Calculated properties

formula; symmetry; system; method; cell volume per atom [Å³/atom]
tetragonal LiCa2PSe; P4/mmm; -; vdW-DF; 27.1
chalcopyrite CdSiP2; -; -; LDA; 20.5
tetragonal Ag2CuPS4; I-4; -; PBEsol; 19.3
trigonal PdAuCuSn2; P3m1; -; r²SCAN; 18.9
orthorhombic Ru2PdAl2; Fmm2; -; AM05; 13.5
trigonal Zr3S2Se2Te2; P3m1; -; r²SCAN+rVV10; 26.4
orthorhombic Mn5Ga; Cmmm; -; PET-OMat-S (machine-learned potential); 11.8
monoclinic Sr2AgAuPSb; Cm; -; PBEsol; 25.0
SnTe2; Pnnm; -; HSE06; 36.6
monoclinic CdMg3Se2STe; Cm; -; vdW-DF3-opt1; 27.3
tetragonal Ga4NP2As; P-4m2; -; GFN1-xTB (tight binding); 20.3
cubic AgCu; Pm-3m; -; LDA; 13.5
monoclinic YCuSnSe2S; Cc; biaxial ε_∥ = +1.2%, (100) plane; r²SCAN+rVV10; 23.7
trigonal KIrS2; P3m1; -; PBEsol; 21.3
trigonal V2PdAgS4; P-3m1; -; r²SCAN+SOC; 16.5
tetragonal Zn4SSe2Te; P-4m2; -; PBEsol+U+SOC; 23.1